At the B3LYP level, Zn15BeGa8O16N8 (P1) shows a net magnetic moment μ of 0.00 Bohr magnetons per atom.

According to r2SCAN, MoIrSi (Pnma) has a net magnetic moment μ of 0.00 Bohr magnetons per atom.

According to r2SCAN, CsSiTe3 (Cc) has a net magnetic moment μ of 0.00 Bohr magnetons per atom.

According to r2SCAN, Rb2CuTaS4 (Fddd) has a net magnetic moment μ of 0.00 Bohr magnetons per atom.

At the HSE06 level, Nd2Ta2O7Cl2 (C2/m) (remark: 4f moments left out) shows a net magnetic moment μ of 0.00 Bohr magnetons per atom.

At the PBE0 level, Pb8RhGe7F48 (P-1) (remark: the magnetic order is undecided) shows a net magnetic moment μ of 0.02 Bohr magnetons per atom.

According to r2SCAN, Y4Ti3O12 (R-3) has a net magnetic moment μ of 0.00 Bohr magnetons per atom.

According to r2SCAN0, Cs24Pr7TiO24 (Cm) (remark: 4f moments left out; the magnetic order is undecided) has a net magnetic moment μ of 0.02 Bohr magnetons per atom.

At the r2SCAN+U level, Ba24Mn7SbO40 (Imm2) (remark: the magnetic order is undecided) shows a net magnetic moment μ of 0.03 Bohr magnetons per atom.

At the r2SCAN+rVV10 level, L12 AgAu3 (Pm-3m) shows a net magnetic moment μ of 0.00 Bohr magnetons per atom.

According to r2SCAN, Zn3Ga2Se6 (C2) has a net magnetic moment μ of 0.00 Bohr magnetons per atom.

At the r2SCAN level, Nb4ZnC3 (P63/mmc) shows a net magnetic moment μ of 0.00 Bohr magnetons per atom.

At the HSE06 level, aragonite-type BaCO3 shows a net magnetic moment μ of 0.00 Bohr magnetons per atom.

According to r2SCAN, TcIr (P-6m2) has a net magnetic moment μ of 0.00 Bohr magnetons per atom.

According to HSE06, cubic AlN (F-43m) has a net magnetic moment μ of 0.00 Bohr magnetons per atom.

According to r2SCAN+rVV10, In2AsTe3 (Immm) has a net magnetic moment μ of 0.00 Bohr magnetons per atom.